Simulation summary

PBEsol gives rock-salt plutonium antimonide(001) surface (15.3 Å film) a work function Φ of 4.09 eV.

LDA gives ReMoS2Te2(110) surface (Imm2) (5.0 Å film) a work function Φ of 4.89 eV.

r²SCAN+rVV10 gives the (10-10) surface of YCuPb (P63mc) (3.9 Å film) a work function Φ of 4.10 eV.

r2SCAN predicts that a (10-10) film of Sn2MnY6 (about 14 Å thick (on the ordered crystal's own axes), with Pb for the outermost Sn) has a work function Φ of 3.19 eV.

HSE06 predicts that Ir4ScY3(110) surface (P4/mmm) (4.6 Å film) (remark: doubtful) has a work function Φ of 3.52 eV.

r2SCAN gives RuTi4(11-20) surface (R-3m) (6.6 Å film) a work function Φ of 4.34 eV.

HSE06 predicts that a (100) film of SnZn2Sc2 (about 10 Å thick (on the ordered crystal's own axes), with Y for the outermost Sc) has a work function Φ of 3.23 eV.

r2SCAN predicts that CoRh(110) surface (I4_1/amd) (5.1 Å film) has a work function Φ of 4.50 eV.